monoclinic BaLaFeBiO6 in Cm, neutral H interstitial defect, 30-atom cell, from the pure elements by BEEF-vdW (remark: doubtful: it includes the strain energy of another functional's geometry) → formation energy 0.45 eV
VMnCo4Ga2 in R-3m, neutral Ga vacancy, 32-atom cell, from the pure elements by PBEsol → formation energy 3.19 eV
Mg2Pb3S4Se in C2/m, neutral Mg-on-Pb antisite (next to 3 S and 3 Se), 30-atom cell, from the pure elements by PBEsol+D3(BJ) (remark: doubtful: it includes the strain energy of another functional's geometry) → formation energy -1.25 eV
SrPt2GaGe in P4/nmm, neutral Pt vacancy (4-fold site), 30-atom cell, from the pure elements by HSE06 (remark: doubtful: it includes the strain energy of another functional's geometry) → formation energy 1.40 eV
tetragonal Ta14WMo intermetallic in P4/mmm, neutral Ta vacancy (site 2 of 5), 32-atom cell, from the pure elements by HSE06 (remark: doubtful: it includes the strain energy of another functional's geometry) → formation energy 3.27 eV
hexagonal Lu5Tl3 intermetallic in P6_3/mcm, neutral Lu vacancy (8-fold site), 32-atom cell, Tl-rich by MACE-MPA-0 (machine-learned potential) → formation energy 1.52 eV
trigonal Cd2ZnSSe2 in P3m1, neutral antisite Cd on the Zn sublattice (next to 1 S and 3 Se), 36-atom cell, from the pure elements by r2SCAN+SOC (remark: doubtful: it includes the strain energy of another functional's geometry) → formation energy 0.11 eV
BaCuCrTe3 in P21/m, neutral Te interstitial, 24-atom cell, from the pure elements by PET-OMat-S (machine-learned potential) → formation energy 0.79 eV
tetragonal calcium magnesium palladium antimonide Ca2MgPd4Sb3 in P-4m2, neutral antisite Mg on the Pd sublattice (site 2 of 3), 30-atom cell, from the pure elements by MACE-MPA-0 (machine-learned potential) → formation energy 0.27 eV
Pt6Ge3Si in C2/m, neutral Pt vacancy (next to 3 Ge, 4 Pt and 2 Si), 30-atom cell, from the pure elements by HSE06 (remark: doubtful: it includes the strain energy of another functional's geometry) → formation energy 1.32 eV
Ta5NbAs3P3 in P3m1, neutral As vacancy (site 2 of 3), 36-atom cell, from the pure elements by MACE-MPA-0 (machine-learned potential) → formation energy 3.06 eV
rhombohedral cesium silver phosphide Cs3Ag3P2 in R-3m, neutral H interstitial defect, 32-atom cell, from the pure elements by r²SCAN (remark: doubtful) → formation energy 1.21 eV
monoclinic Mg2Cd3SSe4 in Cm, neutral S self-interstitial, 30-atom cell, from the pure elements by PBEsol → formation energy 0.86 eV
hexagonal lanthanum yttrium oxide La3YO6 in P-6m2, neutral O vacancy, 30-atom cell, from the pure elements by r²SCAN → formation energy 6.15 eV
trigonal tin germanide Sn7Ge9 in P3m1, neutral Sn vacancy (site 7 of 7), 48-atom cell, Ge-rich by TPSS (remark: doubtful: it includes the strain energy of another functional's geometry) → formation energy 1.30 eV
monoclinic Ga6P3As2Sb in Pm, neutral F interstitial defect, 24-atom cell, from the pure elements by PBEsol+D3 (remark: doubtful: it includes the strain energy of another functional's geometry) → formation energy -1.93 eV